{"compound": "V5Mo4Zn", "space_group": "P4/mmm, #123", "method": "DFT (r2SCAN)", "permittivity at 633 nm (ε1)": -2.6, "permittivity at 633 nm (ε2)": 28}
{"compound": "LaCo2Si4", "space_group": "Pnma, #62", "method": "DFT (r2SCAN)", "permittivity at 633 nm (ε1)": 11, "permittivity at 633 nm (ε2)": 24}
{"compound": "Y2MnGa6", "space_group": "Fm-3m", "method": "DFT (r2SCAN)", "permittivity at 633 nm (ε1)": 4.8, "permittivity at 633 nm (ε2)": 27}
{"compound": "CuPtCl5", "space_group": "C2/c, #15", "method": "r2SCAN+U+rVV10", "permittivity at 633 nm (ε1)": 6.3, "permittivity at 633 nm (ε2)": 5.3}
{"compound": "TiNiH3", "space_group": "Cmcm, #63", "method": "DFT (r2SCAN)", "permittivity at 633 nm (ε1)": 1.2, "permittivity at 633 nm (ε2)": 18}
{"compound": "LaNi2AsP", "space_group": "P4/nmm", "method": "DFT (r2SCAN)", "permittivity at 633 nm (ε1)": 3.5, "permittivity at 633 nm (ε2)": 14}
{"compound": "Ca2Pd3AgSb4", "space_group": "P-4m2", "method": "DFT (r2SCAN)", "permittivity at 633 nm (ε1)": -4.3, "permittivity at 633 nm (ε2)": 6.7}
{"compound": "A15 Nb3Ir", "method": "DFT (r2SCAN)", "permittivity at 633 nm (ε1)": -5.1, "permittivity at 633 nm (ε2)": 37}
{"compound": "Y2Ir3Cu", "space_group": "R-3m, #166", "method": "DFT (r2SCAN)", "permittivity at 633 nm (ε1)": -2.5, "permittivity at 633 nm (ε2)": 20}
{"compound": "Ba2PdAu3In4", "space_group": "P-4m2, #115", "method": "DFT (r2SCAN)", "permittivity at 633 nm (ε1)": -15, "permittivity at 633 nm (ε2)": 15}
{"compound": "Ba2Au6AlBi", "space_group": "R-3m, #166", "method": "DFT (r2SCAN)", "permittivity at 633 nm (ε1)": -4.3, "permittivity at 633 nm (ε2)": 18}
{"compound": "CrSbSe2", "space_group": "R-3m, #166", "method": "DFT (r2SCAN)", "permittivity at 633 nm (ε1)": 7.5, "permittivity at 633 nm (ε2)": 18}
{"compound": "Ca5Pd6Sn6", "space_group": "Im-3m, #229", "method": "DFT (r2SCAN)", "permittivity at 633 nm (ε1)": 1.4, "permittivity at 633 nm (ε2)": 21}
{"compound": "Mg2IrGa3", "space_group": "P63/mmc", "method": "DFT (r2SCAN)", "permittivity at 633 nm (ε1)": 5.2, "permittivity at 633 nm (ε2)": 20}
{"compound": "La8As3Te4S", "space_group": "R-3m, #166", "method": "r2SCAN+rVV10", "permittivity at 633 nm (ε1)": 4.9, "permittivity at 633 nm (ε2)": 1.8}
{"compound": "Ta2AlB6", "space_group": "P6/mmm, #191", "method": "DFT (r2SCAN)", "permittivity at 633 nm (ε1)": -0.28, "permittivity at 633 nm (ε2)": 23}
{"compound": "HfTi3Mn2", "space_group": "P4/mmm, #123", "method": "DFT (r2SCAN)", "permittivity at 633 nm (ε1)": -0.68, "permittivity at 633 nm (ε2)": 14}
{"compound": "Y2Ir2In", "space_group": "Immm, #71", "method": "DFT (r2SCAN)", "permittivity at 633 nm (ε1)": 2.7, "permittivity at 633 nm (ε2)": 14}
{"compound": "Sr2InBi4", "space_group": "P-4m2", "method": "r2SCAN+rVV10", "permittivity at 633 nm (ε1)": 5.5, "permittivity at 633 nm (ε2)": 5.8}
{"compound": "AuSb4Te7", "space_group": "P-3m1", "method": "r2SCAN+rVV10", "permittivity at 633 nm (ε1)": -1.8, "permittivity at 633 nm (ε2)": 45}
{"compound": "La2ScCu3Ge4", "space_group": "P-4m2, #115", "method": "DFT (r2SCAN)", "permittivity at 633 nm (ε1)": 5.5, "permittivity at 633 nm (ε2)": 20}
{"compound": "Sc2Ni6Si", "space_group": "C2/m", "method": "DFT (r2SCAN)", "permittivity at 633 nm (ε1)": -5.6, "permittivity at 633 nm (ε2)": 21}
{"compound": "Hf4PdAu", "space_group": "P4/mmm, #123", "method": "DFT (r2SCAN)", "permittivity at 633 nm (ε1)": 3.4, "permittivity at 633 nm (ε2)": 24}
{"compound": "MgZrPtGa", "space_group": "F-43m, #216", "method": "DFT (r2SCAN)", "permittivity at 633 nm (ε1)": 0.94, "permittivity at 633 nm (ε2)": 15}